1. unsupported (111) nanosheet comprising 8 cationic layers of orthorhombic Pbcn-HfO2, Miller indices referred to a 4.9 × 5.7 × 5.2 Å cell, clean surface: r2SCAN+rVV10 (remark: not checked against measurements; the k-mesh can miss a band edge) ionisation energy (mean of both faces) 7.04 eV, electron affinity (mean of both faces) 2.52 eV, calculated band gap (counting any surface states) 4.52 eV
2. gaseous B(SH), name: (sulfanyl)boron: ωB97M-V//ωB97X-D3(BJ) B 2p share of the extra electron's orbital in the relaxed anion 75 %, H 1s share of the extra electron's orbital in the relaxed anion 12 %, share of the extra electron's orbital in the relaxed anion that lies outside the free atoms' occupied shells 8 %, root-mean-square radius of the extra electron's orbital in the relaxed anion 1.9 Å